First-principles data

formula & system & method & remark & apparent activation energy (TS relative to the separated reactants) [eV] & barrier for the reverse reaction [eV] \\
\hline
SiO2(101) surface (α-cristobalite) bearing 4.9 OH/nm² as single silanols & reaction O-Hf(C5H5)(NMe2)2* + O3 → O-Hf(NMe2)2(C5H5O3)* (oxidant's insertion; following O-H* + HfCp(NMe2)3 → O-Hf(C5H5)(NMe2)2* + HNMe2; the grafted Hf is bonded to one O of the surface), cell cross-section 1.63 nm² parallel to the surface & HSE06-D3(BJ)//r2SCAN+rVV10 & not checked against measurements; a lower path may exist; a spin crossing wasn't calculated; one determinant describes ozone poorly & 0.21 & 1.03 \\